Simulation summary

We ran HSE03 on the trigonal Y3Sb2S(10-10) surface in P-3m1 (14.4 Å thick film) and found that its calculated electronic band gap is 0.00 eV. We ran rVV10 on a sheet of rhombohedral Bi2Se2Te in R3m (1L nanosheet) (remark: doubtful) and found that its electron affinity χ is 4.73 eV. When tetragonal CuPt2Y in I4/mmm is calculated with PBEsol (remark: without LO-TO splitting), the maximum zone-center phonon frequency (no LO-TO splitting) is 203 cm-1. When a neutral Rh-on-Ga antisite (8-fold site) in YRh4CuGa2 in P4/mmm (32-atom cell, from the pure elements) is calculated with PET-OMat-S (machine-learned potential), the ΔEf is 3.13 eV. We ran r²SCAN on orthorhombic Ga3AgSr2Ge4 in C222 and found that its c is 10.19 Å. When a S-for-P substitution (SP) (next to 2 Ga and 2 In) in orthorhombic AlGaIn2P4 in Amm2 (site fraction 1/24) is calculated with r²SCAN, the unit cell dimension a is 4.024 Å, the length of lattice vector b is 8.017 Å, the c is 11.43 Å, the average distance from the dopant site to its 4 nearest neighbors is 2.551 Å and the relative change in volume per atom is 0.480 %. When a Cd-for-Zn substitution (CdZn) in tetragonal GaZn2Ag9 in P4/mmm (site fraction 1/4) is calculated with r²SCAN-L, the density of states within about 0.4 eV of the Fermi energy is 0.293 states/eV per atom. We ran PBEsol on the neutral O vacancy (VO) in trigonal RuKTeO6 in P312 (supercell size: 27 atoms) (remark: not the ground state; doubtful: the cell isn't fully relaxed) and found that its density of states within about 0.4 eV of the Fermi energy is 0.241 states/eV per atom, its degree of spin polarisation around EF is 8.04 %, its total spin magnetic moment of the cell is 4.988 Bohr magnetons and its largest on-site spin moment is 1.493 Bohr magnetons. When rhombohedral Ga8Ni6Mg in R-3 is calculated with r²SCAN, the unit cell dimension a is 7.036 Å, the c is 14.50 Å, the density ρ is 7.487 g/cc, the nearest-neighbor distance averaged over all atoms is 2.415 Å and the minimum nearest-neighbour distance is 2.407 Å. When V substituting for Nb in Nb4BSi in P4/mcc (1 in 16) is calculated with PBEsol (remark: doubtful: the cells may differ in a second way, such as a distortion that only some of them made, so their differences needn't come from the stated change), the density of states within about 0.4 eV of the Fermi energy is 0.527 states/eV per atom. When Nb5Cu4Si4 in I4/m is calculated with PBEsol, the density of states within about 0.4 eV of the Fermi energy is 0.340 states/eV per atom. We ran HSE06 on Ta substituting for Hf in HfGe2 in P3212 (1 in 9) and found that its density of states within about 0.4 eV of the Fermi energy is 0.276 states/eV per atom. We ran PET-MAD-S 1.6 (machine-learned potential) on a neutral Nb self-interstitial (Nb_i) in trigonal NbK2Cl6 in P-3m1 (27-atom supercell, elemental reference states) (remark: doubtful: it includes the strain energy of another functional's geometry) and found that its ΔEf is 0.60 eV. When the neutral O vacancy (VO) (site 4 of 4) in monoclinic TiGe3O8 in P2/m (supercell size: 48 atoms) is calculated with LDA, the calculated largest energy gap near the Fermi level is 0.969 eV and the calculated E_LUMO − E_HOMO is 0.969 eV. We ran r²SCAN on Pt substituting for Au in Ta2AuAl in Immm (1 in 9) and found that its density of states within about 0.4 eV of the Fermi energy is 0.567 states/eV per atom. When the trigonal Au2MgSrGe2(11-20) surface in P-3m1 (8.9 Å thick film) is calculated with PBEsol, the surface energy γ is 0.92 J m-2.